Formula	Space group	Case	Method	Remark	Result
AgP2	P21/c, no. 14	biaxially strained by +2% in the (100) plane, cell otherwise fixed	DSH	-	computed bandgap 1.25 eV
LaNi2Ge	R-3m	-	WC	doubtful: the average over energy may be far from the value at the Fermi level itself, and can even change the other way	electronic density of states near the Fermi level (within about 0.2 eV) 0.750 states/eV per atom